Calculated properties

## Ni6V2O9 in R-3, (2-1-16) surface
DFT (r2SCAN) results
ionization potential: 3.64 eV